At the GGA-PBEsol level, ScAlN2 (#8) shows a direction-averaged hole mass mh (harmonic mean) of 0.483 mₑ.
According to GGA-PBEsol, PdSe2 (Pa-3) has a density of states within about 0.4 eV of the Fermi energy of 0.568 states/eV per atom.
Experiment gives the (111) surface of Au (Fm-3m) a work function of 5.26 eV (fcc, single crystal, (111) face). At the revPBE level, the (111) surface of Au (Fm-3m) (4.7 Å film) shows a work function of 5.12 eV.
At the GGA-PBEsol level, magnesium titanate (#12) (remark: doubtful) shows an effective mass of electrons of 4.89 mₑ.
At the GGA-PBEsol level, a film with its surfaces parallel to the (10-10) planes of Li3LaBi2 (approximately 12 Å thick, with Cu on the outermost Li sites) shows an E_vac − E_VBM of 4.42 eV.
According to GGA-PBEsol, Ga2CS (#160) (remark: without LO-TO splitting) has a maximum zone-center phonon frequency (no LO-TO splitting) of 638 cm^-1.
At the GGA-PBEsol level, a (101) slab of LaMn2Ge2 (#139) (11.3 Å thin film) shows an E_surf of 1.65 J m-2.
At the LDA level, V2WO8 (#3) shows a mean atomic volume of 12.4 A^3/atom.